First-principles data

compound	symmetry	case	theory	result
intermetallic YCuPb	-	(10-10)-oriented slab, ca. 8 Å thick, outermost copper exchanged for nickel	HSE06	density of states within about 0.2 eV of the Fermi energy 0.528 states/eV per atom
Zr₃SiO₈	I-42m, #121	V_Zr⁰ (8-fold site), 24-site supercell, all Δμ = 0 relative to the elemental phases	MACE-MPA-0 (machine-learned potential)	ΔEf 15.28 eV